r2SCAN meta-GGA predicts that Y₃ScIr₄ in P4/mmm has a (ρλ)_max (worst transport axis) of 21.1 ×10⁻¹⁶ Ω m². r2SCAN meta-GGA predicts that PdCuZn₃ in Pnma has a (ρλ)_max (worst transport axis) of 10.7 ×10⁻¹⁶ Ω m². r²SCAN+rVV10 predicts that Ba₄PdP in C2/m has a (ρλ)_max (worst transport axis) of 72.9 ×10⁻¹⁶ Ω m² and a current spin polarization of 9 %. r2SCAN meta-GGA predicts that Zr₃Ni₂Ge₄ in C2/m has a (ρλ)_max (worst transport axis) of 27.0 ×10⁻¹⁶ Ω m². r2SCAN meta-GGA predicts that LaTiPt₂Cu in I4̄m2 has a (ρλ)_max (worst transport axis) of 24.4 ×10⁻¹⁶ Ω m². r2SCAN meta-GGA predicts that Sc₁₂CuIn₃ in P4/mmm has a (ρλ)_max (worst transport axis) of 33.8 ×10⁻¹⁶ Ω m² and a current spin polarization of 18 %. r2SCAN meta-GGA predicts that Co₄GaGe₃ in R3 has a (ρλ)_max (worst transport axis) of 33.8 ×10⁻¹⁶ Ω m² and a current spin polarization of 100 %. r2SCAN meta-GGA gives Ba₂Mg₁₅Zn₂ in R3̄m a (ρλ)_max (worst transport axis) of 26.8 ×10⁻¹⁶ Ω m². r²SCAN+rVV10 gives La₆CP₂S₃ in C2/m a (ρλ)_max (worst transport axis) of 28.6 ×10⁻¹⁶ Ω m². r2SCAN meta-GGA gives BaAg2Au in R3m a (ρλ)_max (worst transport axis) of 47.9 ×10⁻¹⁶ Ω m². r²SCAN+rVV10 predicts that MnAuTe₄ in C2/m has a (ρλ)_max (worst transport axis) of 37.6 ×10⁻¹⁶ Ω m² and a current spin polarization of 31 %. r2SCAN meta-GGA predicts that SrCa₂MgNi in P4/mmm has a (ρλ)_max (worst transport axis) of 24.8 ×10⁻¹⁶ Ω m² and a current spin polarization of -2 %. r2SCAN meta-GGA gives Mg2NiGa2 in C2/m a (ρλ)_max (worst transport axis) of 16.7 ×10⁻¹⁶ Ω m². r2SCAN meta-GGA predicts that ScVCu₄Zn₂ in P4/mmm has a (ρλ)_max (worst transport axis) of 30.2 ×10⁻¹⁶ Ω m². r2SCAN meta-GGA predicts that LaAuGe₃ in I4mm has a (ρλ)_max (worst transport axis) of 37.5 ×10⁻¹⁶ Ω m². r2SCAN meta-GGA gives Ni₁₂ZnB₅ in Immm a (ρλ)_max (worst transport axis) of 25.9 ×10⁻¹⁶ Ω m². r2SCAN meta-GGA predicts that Ba₆Ca₅ in Immm has a (ρλ)_max (worst transport axis) of 95.3 ×10⁻¹⁶ Ω m² and a current spin polarization of 4 %. r2SCAN meta-GGA predicts that Nb₂PtAu in I4/mmm has a (ρλ)_max (worst transport axis) of 11.4 ×10⁻¹⁶ Ω m². r2SCAN meta-GGA gives Co₂Pt in Cmcm a (ρλ)_max (worst transport axis) of 12.8 ×10⁻¹⁶ Ω m² and a current spin polarization of 67 %. r2SCAN meta-GGA gives LaCeNi₂Ge₄ in Amm2 a (ρλ)_max (worst transport axis) of 27.7 ×10⁻¹⁶ Ω m². r2SCAN meta-GGA gives La₃CoNi in C2/m a (ρλ)_max (worst transport axis) of 29.2 ×10⁻¹⁶ Ω m² and a current spin polarization of 9 %. r2SCAN meta-GGA gives Ca3Ag2Ge4 in C2/m a (ρλ)_max (worst transport axis) of 53.3 ×10⁻¹⁶ Ω m². r2SCAN meta-GGA predicts that ZrTaNi₆ in P6̄m2 has a (ρλ)_max (worst transport axis) of 34.5 ×10⁻¹⁶ Ω m². r²SCAN+rVV10 gives LaYAs₂ in P4/mmm a (ρλ)_max (worst transport axis) of 289 ×10⁻¹⁶ Ω m². r2SCAN meta-GGA gives Sr₇Ge₃N₂ in Cmmm a (ρλ)_max (worst transport axis) of 447 ×10⁻¹⁶ Ω m². r2SCAN meta-GGA predicts that Y₂AuZn₃Al₄ in P4̄m2 has a (ρλ)_max (worst transport axis) of 18.8 ×10⁻¹⁶ Ω m². r2SCAN meta-GGA predicts that La₃PdIn₁₁ in P4/mmm has a (ρλ)_max (worst transport axis) of 31.6 ×10⁻¹⁶ Ω m². r2SCAN meta-GGA predicts that Ti2RhPt6 in C2/m has a (ρλ)_max (worst transport axis) of 16.7 ×10⁻¹⁶ Ω m². r2SCAN meta-GGA predicts that SrPd₃O₆ in Cmmm has a (ρλ)_max (worst transport axis) of 690 ×10⁻¹⁶ Ω m². r2SCAN meta-GGA predicts that trigonal BaSi2 in P-3m1 has a (ρλ)_max (worst transport axis) of 34.1 ×10⁻¹⁶ Ω m². r2SCAN meta-GGA predicts that Zr₄MoAl₃ in P4/mmm has a (ρλ)_max (worst transport axis) of 66.4 ×10⁻¹⁶ Ω m². r2SCAN meta-GGA gives Tb₂Rh₃Si₅ in C2/c a (ρλ)_max (worst transport axis) of 44.4 ×10⁻¹⁶ Ω m².